Calculated properties

With HSE06, we obtain for gallium vanadate (GaVO4) (Pnc2) a calculated direct band gap of 3.656 eV.

With r2SCANh, we obtain for LuSiO (R-3m) a calculated direct band gap of 1.706 eV.